Crystal & Case & Method & Remark & Ti 2p3/2 core-level shift with respect to the substrate line [eV] \\
\hline
pristine TiN(100) & surface Ti atom (bonded to 5 N, and to Cl of the adsorbate; 0.1 Å above the adsorbate-free surface's top heavy atom) beside the adsorbed product of the step TiCl4 → TiCl3* + Cl*, surface coverage 0.86 nm⁻² & RPBE ΔSCF on r2SCAN+rVV10 geometries & its lab check passed, but had no case like this; not fully relaxed in its magnetic state; the product may have lower forms & 0.50 \\